With hybrid DFT (HSE06), we obtain for rhombohedral NaNbS$_{3}$ [R$\bar{3}$, #148] a bulk modulus of 37 GPa.
With DFT (r2SCAN), we obtain for BaAu2O4 [I41/a] a calculated band gap of 1.84 eV.